CdHgS2 (Pna21), (100) surface, 7.2 Å film
functional: TASK
ionization potential (IP): 5.9 eV

Y₃Ru₂In (P4/mmm, #123)
functional: DFT-PBEsol
elastic tensor component C33: 120.5 GPa
elastic tensor component C44: 40.84 GPa
Poisson's ratio (Hill): 0.311
longitudinal acoustic velocity (polycrystalline average): 4.444 km s⁻¹
vt (polycrystal): 2.325 km s⁻¹
elastic Debye temperature θD: 279.8 K

Ti₂Ta₂Zn(100) surface (Fmmm, #69), 6.9 Å thick film
functional: DFT (r2SCAN)
mean nearest-neighbour (NN) spacing: 2.707 Å
extent of the slab's atomic coordinates along the surface normal: 5.431 Å
shortest interatomic distance d_min: 2.695 Å

Y₄Ga₂Sn₃Ge (Cm, #8)
functional: DFT-PBEsol
calculated band-gap energy: 0.0 eV